First-principles data

Calculations on SmCo3B2 [P6/mmm] with DFT (r2SCAN) yield a reflectance at a wavelength of 450 nm of 47 %, a reflectance at a wavelength of 550 nm of 55 %, a reflectance at a wavelength of 633 nm of 55 % and a reflectance at a wavelength of 650 nm of 55 %.

With DFT (r2SCAN), we obtain for tetragonal In4La3Ge [I4/mcm] a mean Bader charge on lanthanum atoms of 1.39 e, a mean Bader charge on indium atoms of -0.70 e and a mean Bader charge on germanium atoms of -1.37 e.

With DFT (r2SCAN), we obtain for orthorhombic AuPd5Mg6 [Cmmm] a computed band-gap energy (incl. SOC) of 0.00 eV.

With DFT (r2SCAN), we obtain for rhombohedral Os2Sr3O9 [R-3m] a (ρλ)_max (worst transport axis) of 472 ×10⁻¹⁶ Ω m².

With DFT (r2SCAN), we obtain for monoclinic Sc6ON2 [C2/m] an unscreened plasma frequency of 2.67 eV, a square root of the mean-square Fermi velocity of 2.84 ×10⁵ m/s, a ρλ of 20.5 ×10⁻¹⁶ Ω m², a smallest principal plasma frequency of 1.73 eV, a plasma frequency along the direction where it is highest of 3.07 eV and a figure of merit ρλ along the optimal transport axis of 15.5 ×10⁻¹⁶ Ω m².

With r²SCAN+U, we obtain for t-FeLiO2 [Pna2_1] a valence-band separation Ev1 − Ev2 within the VBM spin channel of 0.01 eV.

Calculations on triclinic Ti3O5 [P1] with hybrid DFT (HSE06) yield a largest absolute integrated magnetization in any Ti atomic sphere of 0.67 Bohr magnetons.

Calculations on rhombohedral GaNiCo2Sc4 [R-3m] with DFT (r2SCAN) yield a magnetic polarization J of 0.16 T and a P(EF) of 0.0 %.

With DFT (r2SCAN), we obtain for Na3Ca2TcO6 [C2/m] a mean Bader charge on sodium atoms of 0.86 e, a mean Bader charge on calcium atoms of 1.53 e, a mean Bader charge on technetium atoms of 2.26 e and a mean Bader charge on oxygen atoms of -1.32 e.

With r²SCAN+rVV10, we obtain for rhombohedral In2MgPbBr6 [R3] an energy offset between the first and second valence bands of 0.12 eV.

Calculations on tetragonal Ru2WV3 [P4/mmm] with DFT (r2SCAN) yield an interband imaginary permittivity ε″ at 3 eV of 33 and an interband imaginary permittivity ε″ at 5 eV of 14.

With DFT (r2SCAN), we obtain for trigonal Pd3Zr2Mg [P-3m1] an E_f of -0.65 eV per atom.

Calculations on hexagonal Sc10Si3As3 [P-62m] with DFT (r2SCAN) yield a first-neighbor distance r(Sc–As) of 2.69 Å and a first-neighbor distance r(Sc–Si) of 2.69 Å.

With DFT (r2SCAN), we obtain for Ag4Zn3Al [I4/mmm] a DOS at EF of 0.23 per eV per atom.

Calculations on monoclinic HgBa5 [C2/m] with DFT (r2SCAN) yield a first-neighbor distance r(Ba–Hg) of 3.53 Å and a minimum Ba–Ba interatomic distance of 4.04 Å.

Calculations on orthorhombic BiGd3O4Br4 [Amm2] with r²SCAN+rVV10 yield a principal component of the electric field gradient at the bismuth site of -19.6 ×10²¹ V/m², a (Vxx − Vyy)/Vzz at the Bi site of 0.09, a magnitude of the Bi quadrupole coupling constant of 201 MHz and a Bi NQR frequency ν_NQR (highest line) of 33.4 MHz.

With DFT (r2SCAN), we obtain for rhombohedral PbSrNa2Br6 [R3] a r2SCAN band gap without spin-orbit coupling of 4.30 eV.

Calculations on tetragonal CuNi2Sc5 [I4/mcm] with DFT (r2SCAN) yield a number of interstitial electrons per formula unit of 0.10.

With r²SCAN+rVV10, we obtain for tetragonal Bi2PdLa [I4/mmm] an interband imaginary permittivity ε″ at 3 eV of 12 and an interband imaginary permittivity ε″ at 5 eV of 7.8.

With DFT (r2SCAN), we obtain for tetragonal Sn4Au3AgSr2 [P-4m2] an ε′(633 nm) of -3.8 and an imaginary part of the relative permittivity at 633 nm of 10.

Calculations on NaPaS3 [R-3] with r²SCAN+rVV10 yield a principal component of the electric field gradient at the sulfur site of 0.72 ×10²¹ V/m², a (Vxx − Vyy)/Vzz at the S site of 0.48, a magnitude of the S quadrupole coupling constant of 1.21 MHz and a S NQR frequency ν_NQR (highest line) of 0.631 MHz.

Calculations on rhombohedral ScLa3S6 [R-3] with r²SCAN+rVV10 yield a mean La Bader volume of 22.0 Å^3, a mean Sc Bader volume of 10.2 Å^3 and a mean S Bader volume of 32.9 Å^3.

Calculations on orthorhombic Sb2O5 [Cmmm] with DFT (r2SCAN) yield a c-axis hole effective mass of 0.92 m_0, a hole effective mass along the a axis of 4.6 m_0 and an effective mass of holes in the b direction of 18 m_0.

With r²SCAN+rVV10, we obtain for orthorhombic ZrMnKSe3 [Cmcm] a DOS at EF of 0.28 per eV per atom.